First-principles data

With r²SCAN+rVV10 with HSE06 band edges, we obtain for the Pm-3m FeNi3(111)/R3m Sb2TeSe2(0001) interface (remark: this method failed a lab check: a barrier's change between two metals on one substrate) an EF − Ev at the interface of 0.749 eV.
Calculations on the zirconia–Ti3Pt interface with r²SCAN with HSE06 band edges (remark: a learned potential made the glass; doubtful) yield an EF − Ev at the interface of 4.10 eV.
Calculations on MgNb on amorphous SiO2 with r²SCAN with HSE06 band edges (remark: a learned potential made the glass; doubtful) yield an EF − Ev at the interface of 5.74 eV.
With r²SCAN with HSE06 band edges, we obtain for the zirconia–Al3Pt interface (remark: a learned potential made the glass; doubtful) an EF − Ev at the interface of 4.26 eV.
Calculations on PbTi on amorphous HfO2 with r²SCAN with HSE06 band edges (remark: a learned potential made the glass; doubtful) yield an EF − Ev at the interface of 4.13 eV.
With r²SCAN with hybrid band edges, we obtain for the titanium dioxide/gallium nitride interface (remark: a learned potential made the glass) a valence band offset (hole barrier) of 0.924 eV. Experimentally, the interface of GaN with TiO2 has a valence band offset of 0.09 eV (GaN's edge is the higher, oxidised Ti film, XPS).
Calculations on the Ca0.5Zr0.5O1.09N0.27/4H-SiC interface with r²SCAN with hybrid band edges (remark: a learned potential made the glass) yield a valence band offset (hole barrier) of 1.39 eV.
Calculations on PbTa on amorphous Al2O3 with r²SCAN with HSE06 band edges (remark: a learned potential made the glass; doubtful) yield an EF − Ev at the interface of 4.04 eV.
With r²SCAN+rVV10 with HSE06 band edges, we obtain for the C2/m Ni3Sn4(20-1)/R-3m bismuth selenide (0001) interface (remark: this method failed a lab check: a barrier's change between two metals on one substrate) an EF − Ev at the interface of 1.14 eV.
With r²SCAN with HSE06 band edges, we obtain for the zirconia–PdW interface (remark: a learned potential made the glass; doubtful) an EF − Ev at the interface of 3.65 eV.
Calculations on 1L lead iodide in contact with Td-WTe2 with r²SCAN+rVV10 with HSE06 band edges (remark: this method failed a lab check: a barrier's change between two contacts, against spectra) yield an EF − Ev at the interface of 2.17 eV.
Calculations on the hafnium oxide–Tc3Ru interface with r²SCAN with HSE06 band edges (remark: a learned potential made the glass; doubtful) yield an EF − Ev at the interface of 3.70 eV.
Calculations on 1L lead iodide in contact with AuIn2(111) with r²SCAN+rVV10 with HSE06 band edges (remark: this method failed a lab check: a barrier's change between two contacts, against spectra) yield an EF − Ev at the interface of 2.61 eV.
With r²SCAN with HSE06 band edges, we obtain for the zirconia–AuMg interface (remark: a learned potential made the glass; doubtful) an EF − Ev at the interface of 4.30 eV.
Calculations on the silica–ReSb interface with r²SCAN with HSE06 band edges (remark: a learned potential made the glass; doubtful) yield an EF − Ev at the interface of 4.80 eV.
With r²SCAN with HSE06 band edges, we obtain for the alumina–HfNi interface (remark: a learned potential made the glass; doubtful) an EF − Ev at the interface of 4.56 eV.
Calculations on Ta3Ru on amorphous ZrO2 with r²SCAN with HSE06 band edges (remark: a learned potential made the glass; doubtful) yield an EF − Ev at the interface of 3.90 eV.
With r²SCAN with HSE06 band edges, we obtain for HfPd on amorphous Al2O3 (remark: a learned potential made the glass; doubtful) an EF − Ev at the interface of 4.56 eV.
With r²SCAN with HSE06 band edges, we obtain for the silica–Be3Ca interface (remark: a learned potential made the glass; doubtful) an EF − Ev at the interface of 6.15 eV.
Calculations on the hafnium oxide–In3Au interface with r²SCAN with HSE06 band edges (remark: a learned potential made the glass; doubtful) yield an EF − Ev at the interface of 3.88 eV.
With r²SCAN with hybrid band edges, we obtain for the Ti0.8Si0.2O2/4H-SiC interface (remark: a learned potential made the glass) a valence band offset (hole barrier) of 2.12 eV.
Calculations on the silica–AgRu interface with r²SCAN with HSE06 band edges (remark: a learned potential made the glass; doubtful) yield an EF − Ev at the interface of 5.29 eV.
With r²SCAN with hybrid band edges, we obtain for the Ta0.7Si0.3O2.35/gallium nitride interface (remark: a learned potential made the glass) a valence band offset (hole barrier) of 1.58 eV.
Calculations on Sr3Co on amorphous HfSiO4 with r²SCAN with HSE06 band edges (remark: a learned potential made the glass; doubtful) yield an EF − Ev at the interface of 5.22 eV.
Calculations on the alumina–TcW interface with r²SCAN with HSE06 band edges (remark: a learned potential made the glass; doubtful) yield an EF − Ev at the interface of 4.26 eV.
With r²SCAN with hybrid band edges, we obtain for amorphous Mg0.8Nd0.2O1.1 on 4H-SiC (remark: a learned potential made the glass; 4f levels left out) a valence band offset (hole barrier) of 2.28 eV.
With r²SCAN with HSE06 band edges, we obtain for the silica–MoRu interface (remark: a learned potential made the glass; doubtful) an EF − Ev at the interface of 5.13 eV.
Calculations on the zirconia–AlSr interface with r²SCAN with HSE06 band edges (remark: a learned potential made the glass; doubtful) yield an EF − Ev at the interface of 4.43 eV.
With r²SCAN with hybrid band edges, we obtain for amorphous Al0.9La0.1O1.5 on GaN (remark: a learned potential made the glass) a valence band offset (hole barrier) of 1.34 eV.
Calculations on the hafnium silicate–AuZr interface with r²SCAN with HSE06 band edges (remark: a learned potential made the glass; doubtful) yield an EF − Ev at the interface of 4.76 eV.
With r²SCAN with HSE06 band edges, we obtain for Hf3Co on amorphous HfO2 (remark: a learned potential made the glass; doubtful) an EF − Ev at the interface of 4.37 eV.
Calculations on Rh3Sn on amorphous HfO2 with r²SCAN with HSE06 band edges (remark: a learned potential made the glass; doubtful) yield an EF − Ev at the interface of 3.41 eV.